Relaxed structures from a DFT study of the ligand transfer F* + SiCl2(CH3)2 → Cl* + SiFCl(CH3)2, which hands Cl to a top Zn atom (originally bonded to 4 F and 1 O) on fluorinated wurtzite ZnO(10-10), with 11.9 F per nm²

They can include metastable forms and reference structures, such as a clean host or a free molecule. Learned potentials proposed many of the starting structures, and made any amorphous part.

A slab (C2Cl2F32H6O48SiZn64), relaxed in r2SCAN+rVV10 with the first 72 atoms held:
155
Lattice="12.232 0 0 -5.4269 10.9622 0 0 0 30" pbc="T T F"
F 7.604 2.604 6
F 3.189 5.344 6
F -1.225 8.085 6
F 6.592 10.825 6
F 5.708 0.108 6.566
F 1.293 2.848 6.566
F 9.11 5.589 6.566
F 4.696 8.329 6.566
Zn 0.763 1.065 7.164
Zn 8.58 3.806 7.164
Zn 4.166 6.546 7.164
Zn -0.249 9.287 7.164
Zn 6.806 1.475 7.353
Zn 2.391 4.216 7.353
Zn -2.023 6.957 7.353
Zn 5.794 9.697 7.353
O 2.419 0.333 7.753
O 10.237 3.073 7.753
O 5.822 5.814 7.753
O 1.407 8.554 7.753
F 8.484 0.379 7.923
F 4.069 3.119 7.923
F -0.345 5.86 7.923
F 7.472 8.6 7.923
O 11.643 0.29 8.563
Zn 10.093 1.431 8.645
O 7.228 3.031 8.563
Zn 5.678 4.171 8.645
O 2.813 5.771 8.563
Zn 1.264 6.912 8.645
O -1.601 8.512 8.563
Zn -3.151 9.652 8.645
Zn 3.641 1.34 8.679
Zn -0.774 4.081 8.679
Zn 7.043 6.822 8.679
Zn 2.629 9.562 8.679
F 5.519 0.695 8.988
F 1.105 3.436 8.988
F 8.922 6.176 8.988
F 4.507 8.917 8.988
Zn 12.2 0.006 10.413
Zn 7.785 2.747 10.413
Zn 3.371 5.487 10.413
Zn -1.044 8.228 10.413
O 9.46 1.704 10.505
O 5.045 4.444 10.505
O 0.63 7.185 10.505
O -3.784 9.925 10.505
O 3.331 1.725 10.573
O -1.083 4.466 10.573
O 6.734 7.206 10.573
O 2.319 9.947 10.573
Zn 6.114 0.017 10.766
Zn 1.699 2.757 10.766
Zn -2.716 5.498 10.766
Zn 5.102 8.238 10.766
Zn 9.171 0.023 11.44
Zn 10.832 2.724 11.447
Zn 4.756 2.763 11.44
Zn 0.342 5.504 11.44
Zn 6.417 5.465 11.447
Zn -4.073 8.244 11.44
Zn 2.002 8.205 11.447
Zn -2.412 10.946 11.447
O 0.27 1.677 11.48
O 6.446 1.766 11.519
O 8.087 4.417 11.48
O 2.031 4.507 11.519
O -2.384 7.247 11.519
O 3.673 7.158 11.48
O -0.742 9.898 11.48
O 5.433 9.988 11.519
O 8.67 0.382 13.311
Zn 0.816 1.328 13.341
O 10.298 3.041 13.341
O 4.245 3.131 13.306
Zn 8.615 4.08 13.349
O 5.892 5.777 13.347
O -0.168 5.875 13.306
Zn 4.2 6.795 13.34
O 1.468 8.514 13.341
O 7.661 8.605 13.322
Zn -0.222 9.539 13.346
O 2.488 0.28 13.352
Zn 6.997 1.404 13.364
Zn 2.57 4.152 13.375
Zn -1.853 6.892 13.382
Zn 5.983 9.628 13.374
Zn 3.916 1.377 14.044
Zn -0.501 4.122 14.048
Zn 2.912 9.589 14.044
Zn 7.309 6.866 14.09
O 5.554 0.341 14.189
O 1.136 3.084 14.21
O 8.948 5.824 14.229
O 4.544 8.547 14.186
O 11.704 0.334 14.322
O 7.249 3.077 14.31
O 2.849 5.812 14.342
O -1.567 8.554 14.349
Zn 10.026 1.356 14.4
Zn 5.577 4.111 14.416
Zn 1.169 6.848 14.42
Zn -3.25 9.581 14.459
F 3.323 2.055 15.828
F -1.072 4.82 15.829
F 2.299 10.22 15.836
F 6.709 7.521 15.886
Zn 1.436 2.707 16.104
Zn 7.899 2.773 16.139
Zn 9.258 5.457 16.131
Zn 4.835 8.183 16.087
Zn 0.43 10.924 16.071
Zn 0.094 0.054 16.191
O 9.448 1.652 16.236
Zn 3.479 5.543 16.198
Zn -0.934 8.264 16.207
O 5.028 4.395 16.274
O 0.631 7.129 16.278
O -3.801 9.863 16.321
F 5.189 10.023 16.68
F 6.281 1.732 16.859
F 1.857 4.484 16.89
F -2.537 7.22 16.884
O 0.222 1.713 17.054
O 8.092 4.385 17.055
O 3.611 7.209 17.053
O -0.737 9.922 17.06
Zn 9.031 0.111 17.429
Zn 4.61 2.819 17.455
Zn 0.17 5.571 17.469
Zn 10.783 2.435 17.62
Zn 6.43 5.091 17.641
Zn 1.959 7.962 17.638
Zn 8.004 8.337 17.596
Zn -2.395 10.639 17.658
F -0.944 4.195 18.246
F 3.517 1.466 18.261
F 7.121 6.776 18.29
F 2.576 9.71 18.29
F 9.843 1.216 18.803
F 5.443 3.911 18.824
F 6.209 9.15 18.947
F -3.196 9.372 18.86
Cl 0.857 6.811 19.281
H 4.207 7.062 19.375
H 5.503 6.226 20.246
C 4.818 7.072 20.282
Si 5.713 8.674 20.435
H 3.78 10.163 20.556
H 10.671 0.04 21.079
H 4.155 6.933 21.139
C 4.71 10.053 21.119
Cl 7.427 8.429 21.52
H 4.456 9.839 22.159

A slab (C2Cl2F32H6O48SiZn64), relaxed in r2SCAN+rVV10 with the first 72 atoms held:
155
Lattice="12.232 0 0 -5.4269 10.9622 0 0 0 30" pbc="T T F"
F 7.604 2.604 6
F 3.189 5.344 6
F -1.225 8.085 6
F 6.592 10.825 6
F 5.708 0.108 6.566
F 1.293 2.848 6.566
F 9.11 5.589 6.566
F 4.696 8.329 6.566
Zn 0.763 1.065 7.164
Zn 8.58 3.806 7.164
Zn 4.166 6.546 7.164
Zn -0.249 9.287 7.164
Zn 6.806 1.475 7.353
Zn 2.391 4.216 7.353
Zn -2.023 6.957 7.353
Zn 5.794 9.697 7.353
O 2.419 0.333 7.753
O 10.237 3.073 7.753
O 5.822 5.814 7.753
O 1.407 8.554 7.753
F 8.484 0.379 7.923
F 4.069 3.119 7.923
F -0.345 5.86 7.923
F 7.472 8.6 7.923
O 11.643 0.29 8.563
Zn 10.093 1.431 8.645
O 7.228 3.031 8.563
Zn 5.678 4.171 8.645
O 2.813 5.771 8.563
Zn 1.264 6.912 8.645
O -1.601 8.512 8.563
Zn -3.151 9.652 8.645
Zn 3.641 1.34 8.679
Zn -0.774 4.081 8.679
Zn 7.043 6.822 8.679
Zn 2.629 9.562 8.679
F 5.519 0.695 8.988
F 1.105 3.436 8.988
F 8.922 6.176 8.988
F 4.507 8.917 8.988
Zn 12.2 0.006 10.413
Zn 7.785 2.747 10.413
Zn 3.371 5.487 10.413
Zn -1.044 8.228 10.413
O 9.46 1.704 10.505
O 5.045 4.444 10.505
O 0.63 7.185 10.505
O -3.784 9.925 10.505
O 3.331 1.725 10.573
O -1.083 4.466 10.573
O 6.734 7.206 10.573
O 2.319 9.947 10.573
Zn 6.114 0.017 10.766
Zn 1.699 2.757 10.766
Zn -2.716 5.498 10.766
Zn 5.102 8.238 10.766
Zn 9.171 0.023 11.44
Zn 10.832 2.724 11.447
Zn 4.756 2.763 11.44
Zn 0.342 5.504 11.44
Zn 6.417 5.465 11.447
Zn -4.073 8.244 11.44
Zn 2.002 8.205 11.447
Zn -2.412 10.946 11.447
O 0.27 1.677 11.48
O 6.446 1.766 11.519
O 8.087 4.417 11.48
O 2.031 4.507 11.519
O -2.384 7.247 11.519
O 3.673 7.158 11.48
O -0.742 9.898 11.48
O 5.433 9.988 11.519
O 8.674 0.388 13.308
Zn 0.811 1.326 13.342
O 10.298 3.041 13.342
O 4.242 3.131 13.306
Zn 8.615 4.078 13.348
O 5.89 5.774 13.345
O -0.167 5.873 13.309
Zn 4.198 6.789 13.338
O 1.467 8.513 13.342
O 7.663 8.611 13.317
Zn -0.222 9.54 13.347
O 2.486 0.28 13.351
Zn 6.999 1.408 13.365
Zn 2.565 4.152 13.377
Zn -1.85 6.893 13.381
Zn 5.982 9.63 13.377
Zn 3.914 1.376 14.04
Zn 2.918 9.587 14.03
Zn -0.502 4.122 14.054
Zn 7.309 6.868 14.075
O 5.554 0.345 14.182
O 1.134 3.081 14.215
O 8.948 5.824 14.222
O 4.544 8.54 14.179
O 11.699 0.336 14.329
O 7.248 3.081 14.315
O 2.847 5.811 14.345
Zn 10.021 1.36 14.408
Zn 5.571 4.113 14.419
Zn 1.168 6.849 14.426
O -1.565 8.551 14.352
Zn -3.248 9.58 14.459
F 3.323 2.032 15.833
F -1.087 4.805 15.838
F 2.312 10.255 15.805
F 6.717 7.543 15.855
Zn 1.435 2.689 16.105
Zn 9.243 5.463 16.124
Zn 4.835 8.161 16.081
Zn 0.443 10.93 16.064
Zn 0.082 0.033 16.2
O 9.436 1.68 16.245
Zn 7.883 2.806 16.153
Zn 3.471 5.543 16.206
Zn -0.927 8.261 16.211
O 5.018 4.392 16.273
O 0.631 7.117 16.286
O -3.792 9.867 16.323
F 5.148 10.025 16.632
F 6.283 1.737 16.865
F 1.853 4.469 16.889
F -2.541 7.219 16.888
O -0.728 9.927 17.042
O 0.231 1.692 17.067
O 8.066 4.421 17.07
O 3.62 7.203 17.071
Zn 9.008 0.111 17.407
Zn 4.606 2.821 17.458
Zn 0.17 5.557 17.472
Zn 10.786 2.427 17.598
Zn 8.021 8.342 17.602
Zn -2.384 10.65 17.628
Zn 6.4 5.125 17.662
Zn 1.97 7.947 17.661
F 3.513 1.468 18.273
F -0.933 4.171 18.256
F 6.995 6.858 18.269
F 2.505 9.739 18.253
F 9.906 1.15 18.791
F 5.426 3.918 18.826
F 6.442 9.481 18.811
F -3.102 9.344 18.853
Cl 0.862 6.786 19.289
H -0.066 1.153 20.199
Si 6.346 9.719 20.434
H 1.45 0.278 20.515
H 4.135 8.673 20.474
H 4.007 10.443 20.487
C 0.393 0.348 20.777
C 4.567 9.592 20.876
Cl 7.356 8.155 21.285
H 0.321 0.604 21.836
H 4.453 9.568 21.962
